Within B3LYP-D4/C-PCM with 12 explicit outer waters, [Ba(C$_{6}$H$_{6}$O$_{7}$)(H$_{2}$O)$_{8}$] in water (bicapped square antiprismatic, singlet, ligand bound by 1 alcohol OH and 1 carboxyl O, protonated at carboxyl O and coordinated alcohol O; ligand, in any protonation state: citrate) is found to have an average bond distance between Ba and the carboxyl O of the ligand of 2.742 Å, a mean bond length from Ba to the ligand's alcohol OH of 2.852 Å, a mean bond length ⟨Ba–O$_{w}$⟩ of 2.962 Å, a number of hydrogen bonds donated to outer-sphere water molecules of 10 and a number of hydrogen bonds donated to the solute by outer-shell water molecules of 9.